First-principles data

With DFT-r2SCAN, we obtain for the ordered CsTa0.4Nb0.6O2F2(010) surface [Cm, No. 8] an ionization potential of 5.10 eV.